DFT results

r²SCAN predicts that Au<sub>2</sub>Ag<sub>3</sub>Rb (P6/mmm, no. 191) has a density of 9.91 g/cm^3, a cohesive energy per atom of 2.80 eV per atom and a density of states at the Fermi energy of 0.208 per eV per atom.
PBEsol gives CuBeSe2 (I-42d) a density of 5.24 g/cm^3, a ΔE vs. competing phases of 72 meV per atom and a density of states at the Fermi energy of 0.77 per eV per atom.
PBEsol gives Ti<sub>3</sub>O<sub>4</sub>F (Cmcm, no. 63) a density of 3.99 g/cm^3, a ΔE vs. competing phases of 164 meV per atom and a density of states at the Fermi energy of 0.62 per eV per atom.
r²SCAN predicts that BiMg35O36 (I4/mmm) has a density of 3.93 g/cm^3, a ΔE vs. competing phases of 88 meV per atom, a cohesive energy per atom of 5.12 eV per atom and a density of states at the Fermi energy of 0.15 per eV per atom.
r²SCAN+U predicts that MoTaO<sub>4</sub> (P2/c, no. 13) has a density of 7.95 g/cm^3 and a ΔE vs. competing phases of -62 meV per atom.
r²SCAN+rVV10 predicts that PdZnO<sub>3</sub> (R3c, no. 161) has a density of 7.07 g/cm^3, a ΔE vs. competing phases of 59 meV per atom and a cohesive energy per atom of 3.89 eV per atom.
r²SCAN+D4 gives C<sub>2</sub>O<sub>6</sub>BF<sub>9</sub>Cl<sub>2</sub> (C2, no. 5) a density of 2.04 g/cm^3.
r²SCAN+rVV10 gives BiY<sub>2</sub>Ca<sub>7</sub>LiS<sub>4</sub>F<sub>16</sub> (Cmcm, no. 63) a density of 4.01 g/cm^3, a ΔE vs. competing phases of 19 meV per atom and a cohesive energy per atom of 5.42 eV per atom.
r²SCAN+U gives MoCr<sub>2</sub>Ba<sub>3</sub>O<sub>9</sub> (P6<sub>3</sub>/mmc, no. 194) a density of 6.37 g/cm^3 and a ΔE vs. competing phases of -40 meV per atom.
r²SCAN predicts that HfTi2N3 (P-3m1) has a density of 8.55 g/cm^3, a ΔE vs. competing phases of 37 meV per atom, a cohesive energy per atom of 6.91 eV per atom and a density of states at the Fermi energy of 0.36 per eV per atom.
Experiment gives SiC (R3m) a density of 3.21 g/cm³ (27R). Experiment gives SiC (phase not stated) a cohesive energy of 1180 kJ/mol, or 6.115 eV per atom. r²SCAN predicts that 27R-carborundum has a density of 3.22 g/cm^3, a ΔE vs. competing phases of -299 meV per atom and a cohesive energy per atom of 6.44 eV per atom.
r²SCAN predicts that NaTaSi2N4 (P63/mmc) has a density of 6.25 g/cm^3, a ΔE vs. competing phases of 223 meV per atom, a cohesive energy per atom of 5.72 eV per atom and a density of states at the Fermi energy of 0.07 per eV per atom.
In the lab, As4S4 (P21/c) shows a density of 3.59 g/cm³ (realgar, X-ray cell). r²SCAN+rVV10 gives realgar (arsenic monosulfide) (P2<sub>1</sub>/c, no. 14) a density of 3.55 g/cm^3, a ΔE vs. competing phases of -11 meV per atom and a cohesive energy per atom of 3.23 eV per atom.
HSEsol gives Nb<sub>2</sub>TaAcLa<sub>2</sub>O<sub>12</sub> (Cc, no. 9) a density of 7.29 g/cm^3 and a ΔE vs. competing phases of 18 meV per atom.
r²SCAN+rVV10 predicts that HgCd3S4 (P-43m) has a density of 5.49 g/cm^3, a ΔE vs. competing phases of 15 meV per atom and a cohesive energy per atom of 2.76 eV per atom.
r²SCAN gives ThC<sub>2</sub>N<sub>4</sub> (Fddd, no. 70) a density of 5.63 g/cm^3, a ΔE vs. competing phases of -97 meV per atom and a cohesive energy per atom of 6.59 eV per atom.
r²SCAN gives TmOs2 (P63/mmc) a density of 17.46 g/cm^3, a ΔE vs. competing phases of -255 meV per atom and a density of states at the Fermi energy of 1.01 per eV per atom.
As measured, SnSb2Te4 (R-3m) has a density of 6.493 g/cm³ (trigonal, calculated from lattice parameters). rev-vdW-DF2 gives SnSb<sub>2</sub>Te<sub>4</sub> (R-3m, no. 166) a density of 6.37 g/cm^3, a ΔE vs. competing phases of -1 meV per atom and a density of states at the Fermi energy of 0.00 per eV per atom.
r²SCAN+rVV10 predicts that BaGe<sub>2</sub>Te<sub>3</sub>Se<sub>2</sub> (Fd-3m, no. 227) has a density of 5.28 g/cm^3, a ΔE vs. competing phases of 61 meV per atom and a cohesive energy per atom of 3.57 eV per atom.
r²SCAN+rVV10 gives Cs4HgCdSn2 (C2/m) a density of 5.02 g/cm^3, a ΔE vs. competing phases of 1 meV per atom and a cohesive energy per atom of 1.85 eV per atom.
r²SCAN gives HfSi<sub>2</sub>O<sub>6</sub> (C2, no. 5) a density of 4.01 g/cm^3, a ΔE vs. competing phases of 144 meV per atom and a cohesive energy per atom of 6.80 eV per atom.
r²SCAN predicts that MnBeB3 (P21/m) has a density of 4.22 g/cm^3, a cohesive energy per atom of 5.25 eV per atom and a density of states at the Fermi energy of 0.114 per eV per atom.
rev-vdW-DF2 gives Sn<sub>2</sub>SbTe (P4/mmm, no. 123) a density of 6.62 g/cm^3, a ΔE vs. competing phases of 28 meV per atom and a density of states at the Fermi energy of 0.55 per eV per atom.
r²SCAN+rVV10 predicts that WSb2 (C2/m) has a density of 11.13 g/cm^3, a ΔE vs. competing phases of 255 meV per atom, a cohesive energy per atom of 4.41 eV per atom and a density of states at the Fermi energy of 0.34 per eV per atom.